[HSE12s] Ba3In2Bi4, (010) slab, ~7 Å thick, indexed on the ordered crystal's axes (remark: doubtful: this k-mesh is coarse for a metal): ionisation energy = 3.48 eV
[HSE06] V2Se3, 2D slab (remark: doubtful: the k-points may have missed a band edge, or a crossing of bands): ionisation energy = 5.21 eV
[TM] ZrMoO4 in I41/amd, no. 141, (110) face, 8.8 Å thick: ionisation energy = 3.94 eV
[HSE06] Sn2O3, 2D slab: ionisation energy = 5.89 eV
[SCAN] SnGe2Se2Te in Cmc21, no. 36, (110) face, 11.4 Å thick: ionisation energy = 4.60 eV
[HSE06] ScBiSb2Se6, neutral Se vacancy defect (VSe) (site 6 of 6) in a sheet, supercell of 20 atoms (remark: doubtful): ionisation energy = 5.24 eV
[r2SCAN] Lu2MoO6 in I-42m, no. 121, (101) face, 3.9 Å thick: ionisation energy = 6.86 eV
[HISS] CdI2-type SiS2, 2D slab, layer number N = 1: ionisation energy = 7.42 eV
[r2SCAN] Ca2NH in R-3m, no. 166, (11-20) face, 7.1 Å thick: ionisation energy = 2.89 eV
[r²SCAN+D4] Al2SiS in I-42d, no. 122, (110) face, 7.8 Å thick: ionisation energy = 5.24 eV
[MS0] CsGaBr4 in Pnma, no. 62, (100) face, 18.2 Å thick: ionisation energy = 6.73 eV
[PBEsol] ordered In0.5Ga0.5As in Pmc21, no. 26, (010) face, 7.2 Å thick: ionisation energy = 4.86 eV
[PBEsol] Sr2PdO4 in Pbam, no. 55, (010) face, 14.6 Å thick: ionisation energy = 3.77 eV
[HSE06] TiIrGe in Pnma, no. 62, (010) face, 7.9 Å thick: ionisation energy = 4.64 eV
[HISS] WMoS2Te2 in P2/m, no. 10, 2D slab, number of layers: 2: ionisation energy = 6.43 eV
[HSEsol] PbCd3Se2Te2 in Amm2, (010) surface, 5.0 Å film: ionisation energy = 5.52 eV
[HSE06] Cu2HgGeSTe3 in Cm, (010) surface, 8.5 Å film: ionisation energy = 5.57 eV
[vdW-DF2] ordered RbCl0.8I0.2 in C2/m, no. 12, (100) face, 13.6 Å thick: ionisation energy = 4.73 eV
[EV93] RbO3 in P21/c, (001) surface, 7.4 Å film: ionisation energy = 3.70 eV
[SCAN+rVV10] Sr2Bi2O2S3 in C2/m, no. 12, (010) face, 7.9 Å thick: ionisation energy = 4.80 eV
[r²SCAN+D3(BJ)] ScInS3 in P21/m, no. 11, 2D slab, number of layers: 2: ionisation energy = 6.70 eV
[HSEsol] SrGeV2O8 in C2/m, no. 12, (100) face, 4.2 Å thick: ionisation energy = 7.50 eV
[HISS+SOC] Pb3Zn2S2Te3 in Cm, no. 8, (010) face, 8.2 Å thick: ionisation energy = 5.42 eV
[LDA] rock-salt AgCl in Fm-3m, (001) surface, 13.6 Å film: ionisation energy = 5.75 eV; vs observed: AgCl (Fm-3m): ionisation energy 6 eV (photoemission threshold)
[r²SCAN+D4] GaBNP in P3m1, no. 156, (11-20) face, 4.8 Å thick: ionisation energy = 5.59 eV
[r²SCAN+rVV10] ScSbSe2Te in Cm, no. 8, 2D slab, layer number N = 1 (remark: doubtful): ionisation energy = 5.28 eV
[r²SCAN+D3(BJ)-ATM] SnPtO4, 2D slab: ionisation energy = 7.69 eV
[HSE06] Bi4S3Se3 in Pmc21, (010) surface, 11.5 Å film: ionisation energy = 5.98 eV
[r²SCAN+SOC] HfSnS3Se in Imm2, (110) surface, 15.6 Å film: ionisation energy = 6.27 eV
[PBEsol] RaAgSF in P4/nmm, no. 129, (100) face, 8.6 Å thick: ionisation energy = 4.08 eV
[r2SCAN] LaLuO3 in P63/mmc, no. 194, (11-20) face, 3.8 Å thick: ionisation energy = 5.01 eV
[r²SCAN+D3(BJ)+SOC] BaWN3 in C2/m, no. 12, (010) face, 7.7 Å thick: ionisation energy = 2.90 eV